Calculated properties

compound & system & functional & shortest bond from adsorbate N to surface W [Å] \\
\hline
(3-aminopropyl)triethoxysilane adsorbed on W(110), with half a layer of O in threefold hollows (2×1) & molecular adsorption, coverage 0.59 nm⁻² & rev-vdW-DF2 & 2.28 \\